Computed values

1. B3 aluminum antimonide: GW (G₀W₀@LDA) calculated E_gap 1.58 eV; vs observed: band gap 1.6 eV (300 K)